Computed values

* Ga4Cu4Sr (I4/m): GGA-PBEsol (remark: without LO-TO splitting) top zone-centre optical mode 277 cm⁻¹
* Cu5NiPt2 (R3m): PET-OMat-S (machine-learned potential) (remark: without LO-TO splitting) top zone-centre optical mode 261 cm⁻¹
* GaAg2Sr2 (C2/c): PET-MAD-S 1.6 (machine-learned potential) (remark: without LO-TO splitting) top zone-centre optical mode 154 cm⁻¹
* Mo8NbTa2 (C2/m): PET-OMat-S (machine-learned potential) (remark: without LO-TO splitting) top zone-centre optical mode 253 cm⁻¹
* PtY2Si (Amm2): GGA-PBEsol (remark: without LO-TO splitting) top zone-centre optical mode 283 cm⁻¹
* Al2Sc2La (P4/mbm): GGA-PBEsol (remark: without LO-TO splitting) top zone-centre optical mode 305 cm⁻¹
* Ga4HgAs4S (R3m): MACE-MPA-0 (machine-learned potential) (remark: without LO-TO splitting) top zone-centre optical mode 310 cm⁻¹
* AgYSSe (R-3m): GGA-PBEsol (remark: without LO-TO splitting) top zone-centre optical mode 297 cm⁻¹
* Zn3Mg2S4Te (R3m): MACE-MPA-0+D3(BJ) (machine-learned potential) (remark: without LO-TO splitting) top zone-centre optical mode 367 cm⁻¹
* ZnNiY2O6 (R-3): GGA-PBEsol (remark: without LO-TO splitting) top zone-centre optical mode 650 cm⁻¹
* AuPd2La (Pmma): MACE-MPA-0 (machine-learned potential) (remark: without LO-TO splitting) top zone-centre optical mode 197 cm⁻¹
* AlCu2Ba (P6_3/mmc): GGA-PBEsol (remark: without LO-TO splitting) top zone-centre optical mode 322 cm⁻¹
* GaZnPdRh (F-43m): GGA-PBEsol (remark: without LO-TO splitting) top zone-centre optical mode 202 cm⁻¹
* Mo5Ta3 (I4mm): GGA-PBEsol (remark: without LO-TO splitting) top zone-centre optical mode 263 cm⁻¹
* Ni5PdFe4 (Pmmm): SevenNet-l3i5 (machine-learned potential) (remark: without LO-TO splitting) top zone-centre optical mode 252 cm⁻¹
* Cu4Ni4Pd (I4/mmm): EAM (force field) (remark: without LO-TO splitting) top zone-centre optical mode 267 cm⁻¹
* BiSc2O (P4/nmm): SevenNet-l3i5 (machine-learned potential) (remark: without LO-TO splitting) top zone-centre optical mode 408 cm⁻¹
* In3IrCa3Ge2 (P-62m): GGA-PBEsol (remark: without LO-TO splitting) top zone-centre optical mode 202 cm⁻¹
* AuPdYMg (F-43m): PET-OMAD-S (machine-learned potential) (remark: without LO-TO splitting) top zone-centre optical mode 225 cm⁻¹
* MnCoS3 (P2_1/m): PET-OMat-S (machine-learned potential) (remark: without LO-TO splitting) top zone-centre optical mode 366 cm⁻¹
* Mg2Zn3S4Se (Cm): MACE-MPA-0 (machine-learned potential) (remark: without LO-TO splitting) top zone-centre optical mode 342 cm⁻¹
* Co4NiIn5 (P4/mmm): r2SCAN meta-GGA (remark: doubtful; without LO-TO splitting) top zone-centre optical mode 202 cm⁻¹
* BaSiTe3 (P-1): MACE-MPA-0+D3(BJ) (machine-learned potential) (remark: without LO-TO splitting) top zone-centre optical mode 361 cm⁻¹
* Cs3CoH6 (Fm-3m): SevenNet-0+D3(BJ) (machine-learned potential) (remark: without LO-TO splitting) top zone-centre optical mode 1767 cm⁻¹